Calculated properties

MgNiIn4Al4F30 (space group P-1) was studied in r²SCAN, where its high-frequency dielectric constant ε∞ (r2SCAN) equals 2.31.